DFT-PBEsol run on TeSePtS6 in Cm, No. 8 (remark: doubtful: it includes the strain energy of another functional's geometry) finished: E_mix (ref. Te2PtS6 and Se2PtS6, both C2/m) = 22.01 meV per atom